Calculated properties

[r2SCAN+rVV10] NaRhSe2 (P-3m1): magnetic moment = 0.00 μB per atom
[r2SCAN] LiSc3Te4 (I4/mmm): shear modulus = 35 GPa, Young's modulus = 88 GPa
[r2SCAN] Ge(TeO3)2 (P21/c, #14): formation energy = -1.32 eV per atom
[r2SCAN] Mg4Au3Ge (P4/mmm, #123): volume = 17.9 Å³ per atom
[r2SCAN+rVV10] SrPtSi2 (Cmcm, #63): bulk modulus = 102 GPa
[r2SCAN+rVV10] ordered HfSe1.5S1.5 (Pm, #6): formation energy = -1.30 eV per atom
[PBEsol] MgZr8 (Cmcm, #63), (061) surface: work function = 3.90 eV
[r2SCAN+U] GaVO4 (Cmcm), neutral V vacancy, V-rich: formation energy = 11.31 eV
[r2SCAN] ordered ThSb0.5P0.5 (R-3m, #166), (10-14) surface: surface energy = 0.83 J/m²
[r2SCAN] Ni47RhGe16 (I4/mmm): formation energy = -0.24 eV per atom
[a search for hops corrected in HSE06 (with a learned potential, which alone relaxed some or all structures)] barium digermanate (Cmce, #64): migration barrier for interstitial Cu along the easiest path, by HSE06 = 0.236 eV
[r2SCAN] Ni2HfGe (Cmcm, #63): shear modulus = 71 GPa, Young's modulus = 189 GPa
[r2SCAN+rVV10] silver gallium telluride (I-42d, #122), no spin: density = 5.96 g/cm³, cohesive energy = 3.10 eV/atom; vs measured: AgGaTe2 (I-42d): cohesive energy 2.81 eV per atom (heat of atomization); AgGaTe2 (chalcopyrite, I-42d): density 6.05 g/cm³ (X-ray)
[r2SCAN] Sr3Ga2P4 (C2/c): formation energy = -1.05 eV per atom
[r2SCAN+rVV10] vulcanite copper monotelluride: density = 6.99 g/cm³, energy above competing phases = -1 meV/atom, cohesive energy = 3.39 eV/atom, states at Fermi level = 0.35 per eV per atom; vs measured: density 7.09 g/cm³ (orthorhombic, 298 K), cohesive energy 578 kJ/mol (heats of formation)
[r2SCAN+rVV10] ZnIn2Se4 (I-4): density = 5.41 g/cm³, energy above competing phases = -19 meV/atom, cohesive energy = 3.28 eV/atom; vs measured: density 5.443 g/cm³ (tetragonal, calculated from measured lattice constants)
[HSE06] chalcopyrite MgSiAs2 (I-42d): formation energy = -0.39 eV per atom
[r2SCAN+rVV10] Ag2GeS3 (Cmc21): formation energy = -0.28 eV per atom; vs measured: formation enthalpy -0.342 eV/atom (298 K, EMF)
[r2SCAN] YGe64 (P-43m, #215): formation energy = 0.03 eV per atom
[r2SCAN] Ti2ZnN MAX phase, neutral N-site vacancy, N-rich: formation energy = 5.03 eV
[HSE06] CaAg24Mg7F48 (P-1, #2): computed band gap = 1.57 eV
[RPBE] delta-Pd2Al3 (P-3m1), (01-11) surface: adsorption energy of H by RPBE = 0.109 eV, adsorption energy of CO by RPBE = -0.52 eV, adsorption energy of H less that of CO by RPBE = 0.63 eV
[r2SCAN+rVV10] AgCd2AlS4 (Pmn21, #31), (010) surface: surface energy = 0.53 J/m²
[r2SCAN] Y2FeGe4 (P21, #4): shear modulus = 51 GPa, Young's modulus = 128 GPa
[r2SCAN+U] NdCu3Ga4O12 (Im-3) (remark: 4f moments left out): magnetic moment = 0.00 μB per atom
[r2SCAN] W3Re (Fm-3m), (110) surface: work function = 4.94 eV
[revTPSS] Tm2Co3Os (P63/mmc, #194): volume = 14.8 Å³ per atom
[r2SCAN+rVV10] Ba2Ni3 (P-3m1, #164) (remark: the magnetic order is undecided): largest atomic moment = 0.34 μB, magnetisation = 0.04 T, size of the spin polarisation at Fermi level = 40 %, lead of parallel spins over the best other order = 0.0 meV per magnetic atom
[r2SCAN+rVV10] ordered Ga0.5Al0.5N (I-42d, #122): magnetic moment = 0.00 μB per atom
[r2SCAN+rVV10] Sc6WO12 (R-3, #148): magnetic moment = 0.00 μB per atom
[r2SCAN, against HSE06's band edges] Ca2Ge7O16 (P-4b2), interstitial Sr: defect's donor level, below the conduction-band bottom = 0.29 eV, defect's deepest level, from the nearer band edge = 0.47 eV
[r2SCAN] ordered Mg1.5Cd0.5Au3 (P21/m, #11), (103) surface: work function = 4.32 eV